- Ru(c-C(CHCH3)CHCHCHCHCH)(CH2CHCHCH2)* → Ru(CH2CHCHCH2)* + c-C(CHCH3)CHCHCHCHCH* on Ru(10-11): harmonic transition-state theory on rev-vdW-DF2 (remark: this method missed its lab check on barriers; no saddle, and the path may rise further) log₁₀(k_−1/s⁻¹), reverse step, per site with θ = 1 for each reacting adsorbate, T = 300 °C 8.3
- bare Si(100), with buckled dimers (p(2×2)), surface Si atom (bonded to 3 Si, and to Ga of the adsorbate; 0.2 Å below the adsorbate-free surface's top heavy atom) beside reacted GaMe3 (split into C2H6Ga (on Si) and CH3 (on Si)), coverage 0.85 per nm²: r2SCAN on r2SCAN+rVV10 geometries (remark: other products may be lower) Si Bader charge (ground state) 0.05 e, Bader charge on Si in the core-hole state, including the charge of the hole -1.27 e
- zincblende gallium monoarsenide, lead incorporated on the gallium sublattice, charge state +1, free-carrier scattering neglected, defect concentration 1 × 10²⁰ cm⁻³, T = 300 K, RTA: r2SCAN + T-matrix and Boltzmann transport (remark: this method missed its lab check on dopants that give free carriers; the defect's scattering is probably a little low) phonon frequency at 50% thermal conductivity accumulation 2.1 THz, phonon mean free path Λ corresponding to a normalized cumulative thermal conductivity of 50% 98 nm
- a-InGaZnO4 (cooling rate 3 K/ps), Ga atom (bonded to 4 O; 2.57 Å from the defect) at interstitial H (charge +1; as a hydroxyl; nearest metals Zn at 2.4 Å, Zn at 2.4 Å, In at 2.5 Å, Ga at 2.6 Å and Ga at 2.9 Å): LAK on r2SCAN geometries (remark: such values missed their lab check; a learned potential made the glass; includes a lasting rearrangement of the glass) C_Q (e²qQ/h) of ⁷¹Ga -13.9 MHz
- Al3Ta (I4/mmm), interstitial Al, D022 structure: LAK + defect scattering theory (remark: not checked against measurements; only the initial slope, as a whole at.% may add far less; may not be converged with the cell's size; a host atom left its site as it relaxed; spin-orbit coupling would change it) direction-averaged residual resistivity per atomic percent in the dilute limit 31.1 μΩ cm per at.%
- elementary step Co(cyclo[C(CHCH3)CHCHCHCH])* → Co* + cyclo[C(CHCH3)CHCHCHCH]* over CoSi2(111) with Si termination: r2SCAN+rVV10//rev-vdW-DF2 (remark: this method puts whole depositions too far uphill) ΔE of reaction with adsorbates at infinite separation 0.69 eV
- Pca2_1 HfO2 (111) slab in vacuum (8 cation layers), P along c, adsorption of 1 OH⁻ on the P+ surface and 1 H⁺ on the P− surface per 45 Å²: LDA on r2SCAN+rVV10 geometries (remark: not checked against measurements; sensitive to the arrangement of H) vacuum level difference between the polar faces (positive minus negative) 0.62 eV
- an adlayer of CHC on Co(0001), 0.85 nm² cell: optB88-vdW//rev-vdW-DF2 (remark: not checked against measurements) mean formation energy per adsorbate at 1.2 per nm², against CH4(g) and H2(g) 2.45 eV, mean formation energy per adsorbate at 2.4 per nm², against CH4(g) and H2(g) 2.47 eV, mean formation energy per adsorbate at 3.5 per nm², against CH4(g) and H2(g) 2.50 eV, mean formation energy per adsorbate at 4.7 per nm², against CH4(g) and H2(g) 2.56 eV, mean formation energy per adsorbate at 5.9 per nm², against CH4(g) and H2(g) 2.80 eV, mean formation energy per adsorbate at 7.1 per nm², against CH4(g) and H2(g) 2.93 eV
- Cl on O's site in amorphous In-Ga oxide (In:Ga = 3:1), at an O site originally bonded to Ga at 1.84 Å, Ga at 1.98 Å, In at 2.24 Å, In at 2.43 Å: DD-PBE0 (remark: a learned potential made the glass; not checked against measurements; one site in one model; includes a lasting rearrangement of the glass) reaction energy E_r for occupying the vacant O site from ½Cl2 (charge state going from 0 to +1, electron chemical potential at the CBM, negative if downhill) -1.67 eV, reaction energy E_r for occupying the vacant O site from ½Cl2 (charge state going from +2 to +1, electron chemical potential at the CBM, negative if downhill) -1.26 eV
- rock salt AlN with Sc on 33.3% of the cation sites, stress-free, one quasi-random Al32Sc16N48 cell: HSE06 on r2SCAN+rVV10 geometries (remark: not checked against measurements) VBM relative to wurtzite, aligned at the anions 1.13 eV, CBM relative to wurtzite CBM (aligned at the anions) -0.94 eV
- gaseous cyclo[C(CH3)CH2CH2CHCHCH], 10 Pa mixed with 100 Pa of N2: unimolecular rate theory on r2SCAN-D4//PBE0-D3(BJ) (remark: the same calculation in ωB97M-V missed its lab check on main-group rates; faster routes may be missing) upper-limit log10 k_tot (k_tot in s⁻¹), single-step unimolecular dissociation, all channels, 100 °C -23.1, upper-limit log10 k_tot (k_tot in s⁻¹), single-step unimolecular dissociation, all channels, 200 °C -14.7, upper-limit log10 k_tot (k_tot in s⁻¹), single-step unimolecular dissociation, all channels, 300 °C -9.2, upper-limit log10 k_tot (k_tot in s⁻¹), single-step unimolecular dissociation, all channels, 400 °C -5.3, lower bound on the temperature at which the total one-step unimolecular decomposition rate reaches 0.01 s⁻¹ 515 °C
- monolayer h-BN, reaction MoCl5 → MoCl4* + Cl* (dissociative adsorption), 1.35 nm² cell: r2SCAN+rVV10 zero-point vibrational energy (ZPVE) correction to the adsorption energy prior to reaction 0.02 eV
- the gas-phase reaction Ge(OEt)4 + HF → GeF(OEt)3 + EtOH: PBE0-D3(BJ) (remark: not checked against measurements) molar enthalpy of reaction, Δ_rH_m, at 298 K -20.4 kJ mol⁻¹, ΔS of reaction at T = 298 K and p = 1 bar 51 J/(mol K)
- Heusler LuCu2In, structure optimized with r2SCAN: DFT-PBEsol v_F (Fermi-surface average) 7.56 ×10⁵ m/s
- N adsorbed on the Co/Si-terminated CoSi(100) surface with 15.4 preadsorbed Si atoms per nm², cell cross-section 1.17 nm^2: rev-vdW-DF2 (remark: the surface itself rearranges) net charge of the adsorbed species by Bader analysis -2.25 e, adsorption-induced work function change 0.04 eV, ω_max of the adsorbate (harmonic) 630 cm⁻¹
- Hf-substituted rutile TiO2 (1 Hf_Ti per 8-f.u. cell), coherent (110) epilayer on MoO2 substrate, SG Cm, ideal rutile crystal axes (a ≤ b): r2SCAN+rVV10 (remark: not checked against measurements; for one orientation of the dopants) lattice parameter a 4.776 Å, lattice constant b 4.776 Å, unit-cell dimension c 2.781 Å, formula-unit volume 31.69 Å^3, largest departure of a unit-cell angle from 90° 2.3 deg